formula	system	method	remark	result
low-density amorphous structure of InGaZnO₄ at 5.24 grams per cubic centimetre	O atom (neighbours Zn at 1.92 Å (which has 4 O), Zn at 2.11 Å (5 O), In at 2.12 Å (6 O), In at 2.16 Å (6 O)), sample 2, generated by quenching, no defect introduced	HSE06 ΔSCF on r2SCAN geometries	not checked against measurements; a learned potential made the glass	ΔBE(O 1s) relative to the O mean in the defect-free film -0.46 eV
SiO₂/Si(001) (model 4)	O atom (bonded to 3 Si at 1.74 to 1.83 Å; 1.8 Å from the defect's centre; 6.1 Å into the amorphous SiO2 from the interface) at a Si dangling bond (backed by three O) (charge +1; 4.3 Å into the amorphous SiO2 from the interface) in a stack	PBEsol ΔSCF on HSE06 geometries	atoms' shifts narrowly missed their lab check; one small model of the interface; a final state kept from drawing electrons into an empty level	O 1s core-level shift with respect to the mean binding energy in the interior of a-SiO₂ without the defect 2.68 eV; initial-state O 1s CLS vs. the mean line of the defect-free a-SiO₂ interior 3.07 eV; final-state contribution to the O 1s core-level shift relative to the mean line inside defect-free amorphous SiO₂ -0.39 eV
amorphous HfO2 between TaN(001) electrodes	O atom (bonded to 1 Ta at 2.12 Å and 3 Hf at 2.17 to 2.22 Å; 2.0 Å into the amorphous HfO2 from the electrode's outer plane) in a stack	PBEsol ΔSCF on r2SCAN geometries	atoms' shifts narrowly missed their lab check; one small model of the interface; the shift's zero is unsure by a few tenths of an eV	O 1s CLS vs. mean BE in a-HfO₂ at 3–5.5 Å from the metal 0.23 eV; O 1s binding energy shift due to initial-state effects, relative to the mean over O atoms in the amorphous HfO₂ lying 3 to 5.5 Å from the metal 0.39 eV; final-state (relaxation) component of the O 1s chemical shift referenced to the mean peak position in amorphous HfO₂ at 3 to 5.5 Å from the metal -0.16 eV
low quartz (silicon dioxide)	complex of a H interstitial defect and Ge substituting for Si, charge +1, atom: O with 1 H at 1.00 Å, 1 Si at 1.73 Å and 1 Ge at 1.89 Å, 1.0 Å from the defect	PBEsol ΔSCF on r2SCAN geometries	such values missed their lab check	O 1s core-level shift relative to the perfect crystal 3.29 eV